Computed values

| crystal | symmetry | functional | remark | ΔE_mix vs. R3m InGaAsSb and R3m InAlAsSb [meV atom⁻¹] |
|---|---|---|---|---|
| GaAlIn2As2Sb2 | Pm, monoclinic | PBEsol+D3(BJ) | doubtful: it includes the strain energy of another functional's geometry | 0.790 |